* rhombohedral Zn3InNS3 (R3m, rhombohedral): r2SCAN+rVV10 bulk modulus 93 GPa